DFT results

[r2SCAN] amorphous In-Ga-Zn oxide (In:Ga:Zn = 1:4:1), Ga atom (bonded to 5 O; 2.83 Å from the defect) at an O vacancy holding one H (charge -1; as H on metal; the missing O was bonded to 1 In, 1 Ga and 1 Zn; nearest metals Zn at 2.2 Å, Ga at 2.2 Å, In at 2.5 Å, Ga at 2.8 Å and Zn at 3.1 Å) (remark: such values missed their lab check; a learned potential made the glass; it may ionize in a larger cell; metals trap two of the electrons, and in HSE06 such forms are almost never as stable as charge +1): quadrupole coupling C_Q of ⁷¹Ga = -13.4 MHz, field-gradient asymmetry η = 0.56
[HSE06 on r²SCAN geometries] a-In-Ga-O (cation ratio In:Ga = 1:5), Ga atom (bonded to 4 O; to 5 O without the defect; 2.37 Å from the defect) at an O vacancy (charge 0; the missing O was bonded to 3 Ga; nearest metals Ga at 1.9 Å, Ga at 2.2 Å, Ga at 2.4 Å, Ga at 2.6 Å and Ga at 3.9 Å) (remark: such values missed their lab check; a learned potential made the glass): quadrupole coupling C_Q of ⁷¹Ga = 27.8 MHz
[HSE06 on r²SCAN geometries] a-Ga-Zn-O (cation ratio Ga:Zn = 2:1), Ga atom (bonded to 4 O at 1.81 to 1.87 Å) (the lower in coupling of 2 such), quenched, defect-free, sample ID 7 (remark: such values missed their lab check; a learned potential made the glass; the sign means little, as η is near 1): quadrupole coupling C_Q of ⁷¹Ga = 8.7 MHz
[r2SCAN] amorphous In-Ga oxide (In:Ga = 1:2), Ga atom (bonded to 5 O; 2.36 Å from the defect) at interstitial H (charge -1; as a hydroxyl; nearest metals Ga at 2.4 Å, In at 2.8 Å, Ga at 2.9 Å, Ga at 3.1 Å and Ga at 3.4 Å) (remark: such values missed their lab check; a learned potential made the glass; metals trap two of the electrons, and in HSE06 such forms are almost never as stable as charge +1): quadrupole coupling C_Q of ⁷¹Ga = 17.3 MHz, field-gradient asymmetry η = 0.25